LAK predicts that Ru₂La₅ (No. 15) (r2SCAN-optimized geometry with lattice parameters b < c < a) has a resistivity scaling figure of merit ρλ (constant-λ approximation, from orientation-averaged σ) of 29.9 ×10⁻¹⁶ Ω m².

RPBE gives Pt₅Ca (No. 191) (remark: not checked against measurements) a resistivity–mean free path product for transport along a, constant-λ approximation of 14.5 ×10⁻¹⁶ Ω m², a resistivity–mean free path product for transport along c, constant-λ approximation of 8.67 ×10⁻¹⁶ Ω m² and an orientation-averaged ρ₀λ figure of merit in the constant-mean-free-path approximation of 11.9 ×10⁻¹⁶ Ω m².

HSE06 gives Ni₂YP₂ (No. 139) (at the r2SCAN equilibrium geometry) a resistivity–mean free path product for transport along a, constant-λ approximation of 17.8 ×10⁻¹⁶ Ω m², a resistivity–mean free path product for transport along c, constant-λ approximation of 13.4 ×10⁻¹⁶ Ω m² and a resistivity scaling figure of merit ρλ (constant-λ approximation, from orientation-averaged σ) of 16.0 ×10⁻¹⁶ Ω m².

LAK predicts that CrB-type scandium monosilicide (No. 63) (remark: not checked against measurements) has a resistivity–mean free path product for transport along a, constant-λ approximation of 39.5 ×10⁻¹⁶ Ω m², a b-axis ρ₀λ figure of merit in the constant-mean-free-path approximation of 29.4 ×10⁻¹⁶ Ω m², a resistivity–mean free path product for transport along c, constant-λ approximation of 7.03 ×10⁻¹⁶ Ω m² and an orientation-averaged ρ₀λ figure of merit in the constant-mean-free-path approximation of 14.9 ×10⁻¹⁶ Ω m².

r2SCAN predicts that InNi₂Lu₂ (No. 65) (structure optimized with r2SCAN, axes chosen so that b > a > c) has a resistivity–mean free path product for transport along a, constant-λ approximation of 9.66 ×10⁻¹⁶ Ω m², a b-axis ρ₀λ figure of merit in the constant-mean-free-path approximation of 28.9 ×10⁻¹⁶ Ω m², a resistivity–mean free path product for transport along c, constant-λ approximation of 11.4 ×10⁻¹⁶ Ω m² and a resistivity scaling figure of merit ρλ (constant-λ approximation, from orientation-averaged σ) of 13.3 ×10⁻¹⁶ Ω m².

LAK gives Pd3Si (Pnma) (r2SCAN structure, axes c < a < b) a resistivity–mean free path product for transport along a, constant-λ approximation of 31.5 ×10⁻¹⁶ Ω m², a b-axis ρ₀λ figure of merit in the constant-mean-free-path approximation of 27.4 ×10⁻¹⁶ Ω m², a resistivity–mean free path product for transport along c, constant-λ approximation of 34.4 ×10⁻¹⁶ Ω m² and a resistivity scaling figure of merit ρλ (constant-λ approximation, from orientation-averaged σ) of 30.8 ×10⁻¹⁶ Ω m².

LAK predicts that silver monoxide (AgO) (No. 131) (at the r2SCAN equilibrium geometry) has a resistivity–mean free path product for transport along a, constant-λ approximation of 22.3 ×10⁻¹⁶ Ω m², a resistivity–mean free path product for transport along c, constant-λ approximation of 12.8 ×10⁻¹⁶ Ω m² and a resistivity scaling figure of merit ρλ (constant-λ approximation, from orientation-averaged σ) of 17.9 ×10⁻¹⁶ Ω m².

r2SCAN gives MoAl₅ (No. 167) (at the r2SCAN equilibrium geometry) a resistivity–mean free path product for transport along a, constant-λ approximation of 22.3 ×10⁻¹⁶ Ω m², a resistivity–mean free path product for transport along c, constant-λ approximation of 19.7 ×10⁻¹⁶ Ω m² and a resistivity scaling figure of merit ρλ (constant-λ approximation, from orientation-averaged σ) of 21.4 ×10⁻¹⁶ Ω m².

r2SCAN predicts that ZnIr₅Mg₂B₂ (No. 127) (at the r2SCAN equilibrium geometry) has a resistivity–mean free path product for transport along a, constant-λ approximation of 20.0 ×10⁻¹⁶ Ω m², a resistivity–mean free path product for transport along c, constant-λ approximation of 7.17 ×10⁻¹⁶ Ω m² and a resistivity scaling figure of merit ρλ (constant-λ approximation, from orientation-averaged σ) of 12.5 ×10⁻¹⁶ Ω m².

r2SCAN gives Pt₃Hf₂ (No. 139) (at the r2SCAN equilibrium geometry) (remark: the lattice has imaginary phonons at 295 K in one or more functionals) a resistivity–mean free path product for transport along a, constant-λ approximation of 11.7 ×10⁻¹⁶ Ω m², a resistivity–mean free path product for transport along c, constant-λ approximation of 18.5 ×10⁻¹⁶ Ω m² and a resistivity scaling figure of merit ρλ (constant-λ approximation, from orientation-averaged σ) of 13.3 ×10⁻¹⁶ Ω m².

r2SCAN predicts that β-zirconium monosilicide (structure optimized with r2SCAN, axes chosen so that b > a > c) has a resistivity–mean free path product for transport along a, constant-λ approximation of 26.0 ×10⁻¹⁶ Ω m², a b-axis ρ₀λ figure of merit in the constant-mean-free-path approximation of 23.6 ×10⁻¹⁶ Ω m², a resistivity–mean free path product for transport along c, constant-λ approximation of 20.8 ×10⁻¹⁶ Ω m² and a resistivity scaling figure of merit ρλ (constant-λ approximation, from orientation-averaged σ) of 23.3 ×10⁻¹⁶ Ω m².

TASK predicts that B2 CdAu (No. 221) (remark: not checked against measurements; the lattice has imaginary phonons at 295 K in one or more functionals) has a ρ₀λ product (constant mean free path approximation) of 9.32 ×10⁻¹⁶ Ω m².

r2SCAN gives AuIn2 (Fm-3m) (r2SCAN structure) a ρ₀λ product (constant mean free path approximation) of 11.1 ×10⁻¹⁶ Ω m².

r²SCAN with spin–orbit coupling predicts that GaLa₃Br₃ (No. 221) (at the r2SCAN equilibrium geometry) (remark: without dispersion, so weakly bound layers or chains may lie too far apart) has a ρ₀λ product (constant mean free path approximation) of 47.3 ×10⁻¹⁶ Ω m².

r²SCAN with spin–orbit coupling gives TlHg₃ (No. 221) (at the r2SCAN equilibrium geometry) a ρ₀λ product (constant mean free path approximation) of 14.3 ×10⁻¹⁶ Ω m².

r²SCAN with spin–orbit coupling gives silver(I) orthoborate (Ag₃BO₃) (No. 155) (at the r2SCAN equilibrium geometry) (remark: the lattice has imaginary phonons at 295 K in one or more functionals) a resistivity–mean free path product for transport along a, constant-λ approximation of 129 ×10⁻¹⁶ Ω m², a resistivity–mean free path product for transport along c, constant-λ approximation of 115 ×10⁻¹⁶ Ω m² and a resistivity scaling figure of merit ρλ (constant-λ approximation, from orientation-averaged σ) of 124 ×10⁻¹⁶ Ω m².

r²SCAN with spin–orbit coupling predicts that Nb₃Si₂ (No. 127) (at the r2SCAN equilibrium geometry) has a resistivity–mean free path product for transport along a, constant-λ approximation of 11.7 ×10⁻¹⁶ Ω m², a resistivity–mean free path product for transport along c, constant-λ approximation of 19.4 ×10⁻¹⁶ Ω m² and a resistivity scaling figure of merit ρλ (constant-λ approximation, from orientation-averaged σ) of 13.5 ×10⁻¹⁶ Ω m².

r²SCAN with spin–orbit coupling gives K2SnBi (Pbcm) (r2SCAN structure, axes c < a < b) (remark: without dispersion, so weakly bound layers or chains may lie too far apart) a resistivity–mean free path product for transport along a, constant-λ approximation of 737 ×10⁻¹⁶ Ω m², a b-axis ρ₀λ figure of merit in the constant-mean-free-path approximation of 565 ×10⁻¹⁶ Ω m², a resistivity–mean free path product for transport along c, constant-λ approximation of 38.9 ×10⁻¹⁶ Ω m² and a resistivity scaling figure of merit ρλ (constant-λ approximation, from orientation-averaged σ) of 104 ×10⁻¹⁶ Ω m².

r2SCAN gives SrNi2Sb2 (I4/mmm) (r2SCAN structure) a resistivity–mean free path product for transport along a, constant-λ approximation of 15.6 ×10⁻¹⁶ Ω m², a resistivity–mean free path product for transport along c, constant-λ approximation of 12.7 ×10⁻¹⁶ Ω m² and a resistivity scaling figure of merit ρλ (constant-λ approximation, from orientation-averaged σ) of 14.5 ×10⁻¹⁶ Ω m².

r2SCAN gives CoSn-type InNi (at the r2SCAN equilibrium geometry) a resistivity–mean free path product for transport along a, constant-λ approximation of 32.8 ×10⁻¹⁶ Ω m², a resistivity–mean free path product for transport along c, constant-λ approximation of 6.08 ×10⁻¹⁶ Ω m² and a resistivity scaling figure of merit ρλ (constant-λ approximation, from orientation-averaged σ) of 13.3 ×10⁻¹⁶ Ω m².

RPBE predicts that β1-trinickel silicide (remark: not checked against measurements) has a ρ₀λ product (constant mean free path approximation) of 27.4 ×10⁻¹⁶ Ω m².

LAK predicts that α-molybdenum monoboride (at the r2SCAN equilibrium geometry) has a resistivity–mean free path product for transport along a, constant-λ approximation of 9.18 ×10⁻¹⁶ Ω m², a resistivity–mean free path product for transport along c, constant-λ approximation of 14.1 ×10⁻¹⁶ Ω m² and a resistivity scaling figure of merit ρλ (constant-λ approximation, from orientation-averaged σ) of 10.4 ×10⁻¹⁶ Ω m².

HSE06 predicts that Ru₄LaB₄ (No. 86) (at the r2SCAN equilibrium geometry) has a resistivity–mean free path product for transport along a, constant-λ approximation of 23.4 ×10⁻¹⁶ Ω m², a resistivity–mean free path product for transport along c, constant-λ approximation of 14.6 ×10⁻¹⁶ Ω m² and a resistivity scaling figure of merit ρλ (constant-λ approximation, from orientation-averaged σ) of 19.5 ×10⁻¹⁶ Ω m².

HSE06 gives NiTaTe₂ (No. 53) (r2SCAN-optimized geometry, lattice parameters a > b > c) (remark: without dispersion, so weakly bound layers or chains may lie too far apart) a resistivity–mean free path product for transport along a, constant-λ approximation of 97.6 ×10⁻¹⁶ Ω m², a b-axis ρ₀λ figure of merit in the constant-mean-free-path approximation of 126 ×10⁻¹⁶ Ω m², a resistivity–mean free path product for transport along c, constant-λ approximation of 17.9 ×10⁻¹⁶ Ω m² and a resistivity scaling figure of merit ρλ (constant-λ approximation, from orientation-averaged σ) of 40.5 ×10⁻¹⁶ Ω m².